trigonal Ba₃NiGe₂O₈ (P3̄m1, #164) was studied in r2SCAN+U shifted to the HSE06 gap, where its refractive index at long wavelengths equals 1.86, its electronic permittivity equals 3.46, its refractive index at 589 nm equals 1.89, its birefringence at long wavelengths equals 0.049, its birefringence at 589 nm equals 0.052 and its Abbe number equals 45.
Within r2SCAN+rVV10 shifted to the HSE06 gap, AgZrCl6 (C2/m) is found to have a refractive index at long wavelengths of 2.19, an electronic permittivity of 4.80, a refractive index at 589 nm of 2.16, a birefringence at long wavelengths of 0.489, a birefringence at 589 nm of 0.931 and an onset of direct absorption at 1 per μm of 1.65 eV.
orthorhombic BaCa₃Ge₂ (Pmc2₁, #26) was studied in r2SCAN shifted to the HSE06 gap, where its refractive index at long wavelengths equals 3.64, its electronic permittivity equals 13.2, its refractive index at 589 nm equals 4.34, its birefringence at long wavelengths equals 0.045, its birefringence at 589 nm equals 0.855 and its onset of direct absorption at 1 per μm equals 0.77 eV.
Within r2SCAN shifted to the HSE06 gap, monoclinic Rb₂PtF₈ (C2/m, #12) is found to have a refractive index at long wavelengths of 1.57, an electronic permittivity of 2.47, a refractive index at 589 nm of 1.67, a birefringence at long wavelengths of 0.141, a birefringence at 589 nm of 0.246 and an onset of direct absorption at 1 per μm of 1.66 eV.
GaIBr (P1) was studied in r2SCAN+rVV10 shifted to the HSE06 gap, where its refractive index at long wavelengths equals 2.09, its electronic permittivity equals 4.38, its refractive index at 589 nm equals 2.21, its birefringence at long wavelengths equals 0.147, its birefringence at 589 nm equals 0.172 and its Abbe number equals 11.
Within r2SCAN+U+rVV10 shifted to the HSE06 gap, trigonal KBiMnBr₆ (P3̄1c, #163) is found to have a refractive index at long wavelengths of 1.98, an electronic permittivity of 3.92, a refractive index at 589 nm of 2.06, a birefringence at long wavelengths of 0.055, a birefringence at 589 nm of 0.067 and a Abbe number of 17.
trigonal Sr₅Nb₄O₁₅ (P3̄c1, #165) was studied in r2SCAN shifted to the HSE06 gap, where its refractive index at long wavelengths equals 2.09, its electronic permittivity equals 4.38, its refractive index at 589 nm equals 2.15, its birefringence at long wavelengths equals 0.110, its birefringence at 589 nm equals 0.119 and its Abbe number equals 27.
Within r2SCAN shifted to the HSE06 gap, CdBeO2 (I-42d) is found to have a refractive index at long wavelengths of 1.99, an electronic permittivity of 3.95, a refractive index at 589 nm of 2.05, a birefringence at long wavelengths of 0.031, a birefringence at 589 nm of 0.028 and a Abbe number of 17.
hexagonal BaTe (P6₃/mmc, #194) was studied in r2SCAN shifted to the HSE06 gap+SOC, where its refractive index at long wavelengths equals 2.31, its electronic permittivity equals 5.35, its refractive index at 589 nm equals 2.52, its birefringence at long wavelengths equals 0.043, its birefringence at 589 nm equals 0.034 and its onset of direct absorption at 1 per μm equals 2.55 eV. In the lab, BaTe (cubic, Fm-3m) shows a refractive index of 2.44 (at 589 nm, 298 K). In the lab, BaTe (rock-salt, Fm-3m) shows an electronic permittivity of 5.3.
Within r2SCAN+rVV10 shifted to the HSE06 gap, trigonal RbLaZnBr₆ (P3̄1c, #163) is found to have a refractive index at long wavelengths of 1.79, an electronic permittivity of 3.22, a refractive index at 589 nm of 1.83, a birefringence at long wavelengths of 0.041, a birefringence at 589 nm of 0.049 and a Abbe number of 28.
Ba2CeBr8 (C2/m) was studied in r2SCAN+rVV10 shifted to the HSE06 gap, where its refractive index at long wavelengths equals 1.88, its electronic permittivity equals 3.52, its refractive index at 589 nm equals 2.02, its birefringence at long wavelengths equals 0.054, its birefringence at 589 nm equals 0.116 and its onset of direct absorption at 1 per μm equals 2.40 eV.
Within r2SCAN+U shifted to the HSE06 gap, AgVP2O7 (P21/c) is found to have a refractive index at long wavelengths of 1.77, an electronic permittivity of 3.12, a refractive index at 589 nm of 1.79, a birefringence at long wavelengths of 0.034, a birefringence at 589 nm of 0.041 and a Abbe number of 34.
monoclinic CuCrHfS₄ (Cm, #8) was studied in r2SCAN shifted to the HSE06 gap, where its refractive index at long wavelengths equals 2.93, its electronic permittivity equals 8.57, its refractive index at 589 nm equals 3.83, its birefringence at long wavelengths equals 0.195, its birefringence at 589 nm equals 0.782 and its onset of direct absorption at 1 per μm equals 2.04 eV.
hexagonal RbBa(CO₃)F (P6̄m2, #187) was studied in r2SCAN shifted to the HSE06 gap, where its refractive index at long wavelengths equals 1.53, its electronic permittivity equals 2.34, its refractive index at 589 nm equals 1.54, its birefringence at long wavelengths equals 0.089, its birefringence at 589 nm equals 0.094 and its Abbe number equals 68.
Within r2SCAN shifted to the HSE06 gap, orthorhombic PrBO₃ is found to have a refractive index at long wavelengths of 1.84, an electronic permittivity of 3.39, a refractive index at 589 nm of 1.86, a birefringence at long wavelengths of 0.071, a birefringence at 589 nm of 0.075 and a Abbe number of 56.
triclinic AgNpH₂Cl₈ (P1̄, #2) was studied in r2SCAN+rVV10 shifted to the HSE06 gap, where its refractive index at long wavelengths equals 2.02, its electronic permittivity equals 4.09, its refractive index at 589 nm equals 1.82, its birefringence at long wavelengths equals 0.393, its birefringence at 589 nm equals 0.503 and its onset of direct absorption at 1 per μm equals 1.54 eV.
Within r2SCAN+rVV10 shifted to the HSE06 gap, monoclinic Cs₂Pb₂TeSe₂ (C2/m, #12) is found to have a refractive index at long wavelengths of 2.77, an electronic permittivity of 7.67, a refractive index at 589 nm of 3.78, a birefringence at long wavelengths of 0.421, a birefringence at 589 nm of 1.713 and an onset of direct absorption at 1 per μm of 1.58 eV.
BaGd2Se4 (Pnma) was studied in r2SCAN+rVV10 shifted to the HSE06 gap, where its refractive index at long wavelengths equals 2.51, its electronic permittivity equals 6.30, its refractive index at 589 nm equals 2.71, its birefringence at long wavelengths equals 0.059, its birefringence at 589 nm equals 0.084 and its onset of direct absorption at 1 per μm equals 2.73 eV.
Within r2SCAN+U shifted to the HSE06 gap, monoclinic FeInVF₆ (C2, #5) is found to have a refractive index at long wavelengths of 1.63, an electronic permittivity of 2.67, a refractive index at 589 nm of 1.67, a birefringence at long wavelengths of 0.038, a birefringence at 589 nm of 0.052 and an onset of direct absorption at 1 per μm of 2.85 eV.
tetragonal RaCaGe (P4/nmm, #129) was studied in r2SCAN shifted to the HSE06 gap, where its refractive index at long wavelengths equals 3.80, its electronic permittivity equals 14.4, its refractive index at 589 nm equals 4.59, its birefringence at long wavelengths equals 0.048, its birefringence at 589 nm equals 0.623 and its onset of direct absorption at 1 per μm equals 0.49 eV.
Within r2SCAN shifted to the HSE06 gap, SrCa6O(PO4)4 (R-3m) is found to have a refractive index at long wavelengths of 1.68, an electronic permittivity of 2.81, a refractive index at 589 nm of 1.69, a birefringence at long wavelengths of 0.007, a birefringence at 589 nm of 0.007 and a Abbe number of 67.
Within r2SCAN shifted to the HSE06 gap, KAcTiO4 (P4/nmm) is found to have a refractive index at long wavelengths of 1.99, an electronic permittivity of 3.95, a refractive index at 589 nm of 2.03, a birefringence at long wavelengths of 0.040, a birefringence at 589 nm of 0.037 and a Abbe number of 33.
Within r2SCAN+rVV10 shifted to the HSE06 gap, triclinic Hg(HF)₂(AsF₆)₂ (P1̄, #2) is found to have a refractive index at long wavelengths of 1.46, an electronic permittivity of 2.12, a refractive index at 589 nm of 1.46, a birefringence at long wavelengths of 0.024, a birefringence at 589 nm of 0.025 and a Abbe number of 74.
Within r2SCAN+rVV10 shifted to the HSE06 gap, monoclinic BiI₂Cl (C2/m, #12) is found to have a refractive index at long wavelengths of 2.39, an electronic permittivity of 5.71, a refractive index at 589 nm of 2.59, a birefringence at long wavelengths of 0.256, a birefringence at 589 nm of 0.363 and a Abbe number of 8.7.
monoclinic BaCa₂CdBr₈ (P2/m, #10) was studied in r2SCAN+rVV10 shifted to the HSE06 gap, where its refractive index at long wavelengths equals 1.81, its electronic permittivity equals 3.29, its refractive index at 589 nm equals 1.85, its birefringence at long wavelengths equals 0.024, its birefringence at 589 nm equals 0.024 and its Abbe number equals 30.
Within r2SCAN shifted to the HSE06 gap, orthorhombic BiCuHfS₄ (Imma, #74) is found to have a refractive index at long wavelengths of 3.11, an electronic permittivity of 9.65, a refractive index at 589 nm of 3.57, a birefringence at long wavelengths of 0.066, a birefringence at 589 nm of 0.402 and an onset of direct absorption at 1 per μm of 1.61 eV.
tetragonal Ba₄BiPO (I4mm, #107) was studied in r2SCAN+rVV10 shifted to the HSE06 gap, where its refractive index at long wavelengths equals 2.83, its electronic permittivity equals 8.00, its refractive index at 589 nm equals 3.36, its birefringence at long wavelengths equals 0.052, its birefringence at 589 nm equals 0.353 and its onset of direct absorption at 1 per μm equals 1.14 eV.
Within r2SCAN+rVV10 shifted to the HSE06 gap, monoclinic C₁₆H₁₄Br₂CuN₂O₄ (C2/c, #15) is found to have a refractive index at long wavelengths of 1.87, an electronic permittivity of 3.49, a refractive index at 589 nm of 1.94, a birefringence at long wavelengths of 0.432, a birefringence at 589 nm of 0.481 and an onset of direct absorption at 1 per μm of 2.76 eV.
cubic Sr₆PaO₈ (Fm3̄m, #225) was studied in r2SCAN shifted to the HSE06 gap, where its refractive index at long wavelengths equals 2.01, its electronic permittivity equals 4.04, its refractive index at 589 nm equals 1.80, its onset of direct absorption at 1 per μm equals 1.15 eV, its calculated onset above band gap equals 0.00 eV and its onset of direct absorption at 10 per μm equals 5.73 eV.
PbGaO(BO3) (Pnma) was studied in r2SCAN shifted to the HSE06 gap, where its refractive index at long wavelengths equals 1.99, its electronic permittivity equals 3.97, its refractive index at 589 nm equals 2.04, its birefringence at long wavelengths equals 0.105, its birefringence at 589 nm equals 0.124 and its Abbe number equals 28.
monoclinic Li₄Mn₃SnO₈ (C2/m, #12) was studied in r2SCAN+U shifted to the HSE06 gap, where its refractive index at long wavelengths equals 1.99, its electronic permittivity equals 3.98, its refractive index at 589 nm equals 2.08, its birefringence at long wavelengths equals 0.154, its birefringence at 589 nm equals 0.180 and its onset of direct absorption at 1 per μm equals 2.33 eV.
Within r2SCAN+rVV10 shifted to the HSE06 gap, triclinic BaCeAg₂Br₈ (P1̄, #2) is found to have a refractive index at long wavelengths of 2.09, an electronic permittivity of 4.37, a refractive index at 589 nm of 1.96, a birefringence at long wavelengths of 0.161, a birefringence at 589 nm of 0.672 and an onset of direct absorption at 1 per μm of 1.55 eV.